First-principles data

Sn3Ge3N8 (P-6, #174) was studied in DFT-PBEsol, where its softest optical mode frequency at q = 0 (negative if unstable) equals -110.1 cm⁻¹.